Simulation summary

MoPt2-type WPt2, P = 8 GPa; DFT-r2SCAN; lowest optical phonon frequency at Γ (imaginary shown as negative): 115.9 1/cm
Cu6MgAl (space group P-6m2); rMS-RPBEl; mean atomic volume: 12.6 Å^3/atom